Calculations on Ti₃Pd₄Sn₂ (P3̄m1) with r2SCAN meta-GGA yield a formation energy per atom of -0.59 eV per atom.
With r2SCAN meta-GGA, we obtain for CaAgRhF₆ (P4₂nm) a formation energy per atom of -2.46 eV per atom.
With r2SCAN meta-GGA, we obtain for Ti₄CuInN₂ (P6̄m2) a formation energy per atom of -1.09 eV per atom.
With r2SCAN+U+rVV10, we obtain for RbSrTiBr6 (Cc) a formation energy per atom of -1.87 eV per atom.